Task: estimate the rev-vdW-DF2 result for the reaction Hf(N(CH3)2)3(NH2)(Cp)* → Hf(N(CH3)2)3(Cp)* + NH2* on Hf/N-terminated HfN(100) (remark: this method puts whole depositions too far uphill).
Answer: reaction energy with each species adsorbed separately 0.65 eV

Q: What does rev-vdW-DF2//r²SCAN+rVV10 give for the reaction H2O → OH* + H* (dissociative adsorption) on clean Si(100) p(2×2) with buckled dimers (simulation box cross-sectional area: 1.18 nm2) (remark: not checked against measurements; the path was followed in a higher electronic state)?
A: The final-state energy referenced to the separated reactants is -2.14 eV.

Task: estimate the rev-vdW-DF2//r²SCAN+rVV10 result for the ligand transfer Cl* + CF3COOH → CF3COO* + HCl, which hands CF3COO to a top Hf atom (originally bonded to 4 O and 3 Cl) on Cl-terminated m-HfO2(-111) (9.2 Cl nm⁻²) (periodic surface cell, 1.31 nm² in area) (remark: not checked against measurements; a far lower form of the product probably exists; includes the strain of a crowded layer; the product has a lower form).
Answer: overall reaction energy, separated reactants to separated products 0.18 eV and energy to desorb the gaseous product 0.26 eV

Task: estimate the rev-vdW-DF2 result for the reaction AlH(hfac)* → AlH* + hfac* on Cu(111) (hfac: hexafluoroacetylacetonate) (remark: this method puts whole depositions too far uphill).
Answer: reaction energy with each species adsorbed separately 1.85 eV